Simulation summary

Ag in Fm-3m, interstitial N (N(i)), NH3 and H2 partial pressures of 1 bar each, compound formation neglected by r²SCAN+rVV10 on rescaled r²SCAN geometries (remark: the same calculation in r2SCAN missed its lab check on heats of solution) -> base-10 logarithm of the solid solubility of nitrogen at 100 °C in atoms per matrix atom -48.6, base-10 logarithm of the solid solubility of nitrogen at 400 °C in atoms per matrix atom -26.2, base-10 logarithm of the solid solubility of nitrogen at 800 °C in atoms per matrix atom -15.6